Calculated properties

| crystal | symmetry | case | functional | result |
|---|---|---|---|---|
| hexagonal W2S3Se | P-6m2 | - | PBE+D3(BJ) | lattice constant a 3.184 Å; lattice constant c 24.59 Å |
| tetragonal LiAgGa2Te4 | I-4 | - | DFT-r2SCAN | lattice constant a 6.364 Å; lattice constant c 11.97 Å |
| trigonal Li5Al4 | P-3m1 | Fe replacing Al (FeAl) (next to 4 Al and 10 Li), 1 of 16 replaced | DFT-PBEsol | lattice constant a 4.414 Å; lattice constant c 8.271 Å; mean distance from the doped site to its 14 nearest neighbours 2.820 Å; change in volume per atom -1.561 % |
| Ti2SiGe3 | P2/c | - | DFT-PBEsol | lattice constant a 4.931 Å; lattice constant b 8.445 Å; lattice constant c 4.992 Å; density 6.277 g/cm³; mean distance to the nearest neighbour 2.588 Å; β of the conventional cell 119.6 ° |